{"compound": "Cu4 Pd1", "space_group": "No. 87", "system": "under uniaxial strain of +1.5% in the [001] direction", "method": "DFT (r2SCAN)", "⟨ε_⊥⟩ [%]": -0.617}
{"compound": "S2 Te2 W1 Zr1", "space_group": "No. 156", "system": "at 2 GPa", "method": "MS-PBEl", "electronic density of states near the Fermi level (within about 0.2 eV) [states/eV per atom]": 0.366}
{"compound": "Al2 Fe1 Ir2 Pd1 Ti2", "space_group": "No. 115", "system": "(001)-plane biaxial strain: +2%", "method": "HSE12s", "remark": "doubtful", "E_strained − E_unstrained [meV/atom]": 5.029, "average in-plane normal stress (+ tensile, − compressive) [GPa]": 1.589}
{"compound": "As4 Te3", "space_group": "No. 166", "system": "at 1.5 GPa", "method": "HSE06+D3(BJ)", "V/N [Å³ per atom]": 23.4}
{"compound": "Al2C", "space_group": "P-3m1", "method": "PET-MAD-S 1.6 (machine-learned potential)", "formation energy from the elements [eV per atom]": -0.01}
{"compound": "Ge2 Ir1 Ru1", "space_group": "No. 26", "method": "DFT (r2SCAN)", "electronic density of states near the Fermi level (within about 0.2 eV) [states/eV per atom]": 0.339}
{"compound": "ordered Zr0.5Ti2.5Sn", "space_group": "No. 139", "method": "WC", "remark": "doubtful: it includes the strain energy of another functional's geometry", "ΔE_mix vs. Pm-3m Ti3Sn and Pm-3m Zr3Sn [meV/atom]": 17.43}
{"compound": "In3AlP2Sb2", "space_group": "Cmm2", "method": "DFT (r2SCAN)", "electron effective mass m* [m₀]": 0.07}
{"compound": "wurtzite gallium monoarsenide", "system": "(11-20)-plane biaxial strain: +3%", "method": "DFT (LDA)", "lowest ω_opt(Γ) (< 0 if imaginary) [cm⁻¹]": 59.10}
{"compound": "In5As2Sb3", "space_group": "R3m", "observed": "InAs0.4Sb0.6 (alloy, F-43m): optical gap 0.1 eV (298 K, approximate composition of gap minimum; may be raised by Moss-Burstein shift, optical absorption)", "method": "BEEF-vdW", "theoretical energy gap [eV]": 0.00}
{"compound": "Al1 Co1 Mn1", "space_group": "No. 129", "method": "DFT (r2SCAN)", "net magnetization [μB per atom]": 0.63}
{"compound": "AlPS4 (aluminium thiophosphate)", "space_group": "No. 82", "system": "(001)-plane biaxial strain: +0.5%", "method": "DFT-PBEsol", "E_strained − E_unstrained [meV/atom]": -0.036, "average in-plane normal stress (+ tensile, − compressive) [GPa]": 0.102}
{"compound": "Bi3 Cs1 Mg4", "space_group": "No. 123", "method": "PET-MAD-S 1.6 (machine-learned potential)", "formation energy from the elements [eV per atom]": -0.52}
{"compound": "Mo4 Ti1", "space_group": "No. 166", "system": "in the CrMo4 lattice", "method": "DFT (r2SCAN)", "electronic density of states near the Fermi level (within about 0.2 eV) [states/eV per atom]": 0.490}
{"compound": "Au1 Ga1 In2", "space_group": "No. 160", "method": "DFT (r2SCAN)", "product of resistivity and electron mean free path in the ab plane [10⁻¹⁶ Ω m²]": 11.74, "c-axis resistivity–mean free path product [10⁻¹⁶ Ω m²]": 9.715}
{"compound": "Au6Zn2Cu", "space_group": "P-1", "method": "DFT-PBEsol", "remark": "doubtful: the cell and its end members may not have kept one structure", "ΔE_mix vs. C2/m Au2Cu and C2/m Au2Zn [meV/atom]": -7.283}
{"compound": "As4Se3 (tetraarsenic triselenide)", "space_group": "No. 166", "system": "under uniaxial strain of +0.75% in the [1-100] direction", "method": "rev-vdW-DF2", "V/N [Å³ per atom]": 22.8}
{"compound": "Ca4TaNbN6", "space_group": "C2", "method": "DFT (r2SCAN)", "formation energy from the elements [eV per atom]": -1.44}
{"compound": "Hf4 In1", "space_group": "No. 71", "method": "optB88-vdW", "theoretical energy gap [eV]": 0.00}
{"compound": "Ga3 In1 P2 Sb2", "space_group": "No. 115", "system": "(001)-plane biaxial strain: -3%", "method": "DFT (LDA)", "V/N [Å³ per atom]": 24.1}
{"compound": "Cu2 P1 S4", "space_group": "No. 121", "method": "DFT-PBEsol", "V/N [Å³ per atom]": 18.6}
{"compound": "Au1 Ge1 O5 Ta1", "space_group": "No. 15", "method": "MACE-MPA-0 (machine-learned potential)", "lowest ω_opt(Γ) (< 0 if imaginary) [cm⁻¹]": -108.8}
{"compound": "half-Heusler ZrIrSb", "system": "in the ZrIrBi lattice", "method": "DFT (r2SCAN)", "average nearest-neighbour interatomic distance [Å]": 2.792, "average Sb-site bond length (4 nearest neighbors) [Å]": 2.792}
{"compound": "Al1 As2 Ga4 P3", "space_group": "No. 44", "method": "DFT-PBEsol", "formation energy from the elements [eV per atom]": -0.39}